DFT results

PBEsol on r²SCAN geometries gives Se on Ru's site at the coherent twin boundary on (10-12) in Ru (P63/mmc) (remark: not checked against measurements; the reference site may not be converged) a segregation energy E_seg at the fault-plane site with the smaller atomic volume, negative if segregation is favourable of -1.153 eV. rev-vdW-DF2 predicts that Ta_Si in CoSi(100) (Co/Si-terminated, site depth 3.0 Å) (remark: this method missed its lab check on pure metals) has a seg. energy (ref. like site at depth 4.4 Å, negative favors this site) of -0.08 eV. DFT-r2SCAN predicts that Al-site Fe at the (111) ISF in Al (aluminium) (Fm3̄m) (remark: not checked against measurements; the reference site may not be converged) has an E_seg at the site nearest the fault plane, negative for binding of 0.055 eV and a segregation energy at the lowest-energy site near the fault (negative = bound) of -0.045 eV. PBEsol on rescaled r²SCAN geometries (VASP) predicts that Zn substituting for Ga at the (111) coherent twin boundary in GaP (gallium monophosphide) (F4̄3m) (a rotation twin, charge -1) (remark: not checked against measurements; uncertain by about 0.005 eV from the potential step across the fault) has a dopant segregation energy at the site closest to the fault plane, taken from the side of the polar fault with the lower dopant energy, negative values meaning segregation is favored of 0.008 eV and a minimum segregation energy over sites near the planar fault, for the side of the polar fault on which the defect has the lower energy, negative if bound to the fault of 0.001 eV.